DFT results

Within r²SCAN, a Pt3Ga/GaAs(100) stack is found to have an interface energy E_int of 0.53 J m⁻².
Within r²SCAN, a Pd3Sn/AlN(0001) stack is found to have an interface energy E_int of 2.13 J m⁻².